Compound & Functional & Specific interface energy γ$_{i}$ [J/m^2] \\
\hline
Nb$_{3}$Sn in contact with InAs(100) & r2SCAN & 0.10 \\
LuSi in contact with Si(110), with interfacial Pt & r2SCAN & 0.27 \\
GdSi$_{2}$ in contact with β-Ga$_{2}$O$_{3}$(100) & r2SCAN & -5.54 \\
Pt$_{2}$Sn$_{3}$ in contact with Si(100) & r2SCAN & 0.49 \\
Gd$_{3}$Si$_{5}$ in contact with Si(100) & r2SCAN & 1.15 \\
RuAl in contact with ZnO(000$\bar{1}$) & r2SCAN & -1.30 \\
Cd in contact with BeTe(001) & r2SCAN & 0.24 \\
ScB$_{2}$ in contact with BAs(001) & r2SCAN & 2.20 \\
Er$_{5}$Si$_{3}$ in contact with Si(111), with interfacial Zr & r2SCAN & 0.36 \\
In in contact with CdS(0001) & r2SCAN & -0.13 \\
AuCu in contact with ZnTe(110) & r2SCAN & 0.80 \\
Ti$_{2}$Cu$_{3}$ in contact with GaAs(110) & r2SCAN & 0.18 \\
MoSi2 on Si(110), with segregated Pt & r2SCAN & 1.21 \\
ScCo$_{2}$ in contact with α-Ga$_{2}$O$_{3}$(0001) & r2SCAN & -3.86 \\
Li on N-terminated diamond(111) & r2SCAN & 3.43 \\
Mo$_{3}$Ge in contact with GaN(10$\bar{1}$0) & r2SCAN & 1.83 \\
NbGe$_{2}$ in contact with AlP(001) & r2SCAN & 1.33 \\
Mo$_{3}$S$_{4}$ in contact with 4H-SiC(000$\bar{1}$) & r2SCAN & 1.89 \\
Zr$_{5}$Si$_{3}$ in contact with ZnSe(001) & r2SCAN & 0.14 \\
YGa in contact with AlN(000$\bar{1}$) & r2SCAN & 1.73 \\
PdSn in contact with InAlP$_{2}$(110) & r2SCAN & 0.77 \\
Nb$_{3}$Rh in contact with In$_{2}$AsP(001) & r2SCAN & 0.16 \\
Pd$_{2}$Ga in contact with InGaAs$_{2}$(001) & r2SCAN & 0.83 \\
Nb in contact with AlSb(110) & r2SCAN & 0.65 \\